Simulation summary

* CaMg₃Ta₂N₆ (space group P1): DFT-LDA electron effective mass 1.22 m0
* ordered Na₀.₇₅Li₀.₂₅HS (space group P1): EV93 electron effective mass 0.52 m0
* SrCaPBr (space group R3m): HSE06 hybrid DFT electron effective mass 0.45 m0
* ordered SiSbTe₁.₅Se₁.₅ (space group P1): optPBE-vdW electron effective mass 0.14 m0
* calcium orthogermanate (space group Pbam): mBJ electron effective mass 0.54 m0
* FrBiBr6 (space group R-3): r2SCAN+SOC electron effective mass 1.56 m0
* RbRhTe₂ (space group R3̄m): M11-L electron effective mass 0.35 m0
* Ba2ScBiO6 (space group R-3): DFT (PBEsol) electron effective mass 0.54 m0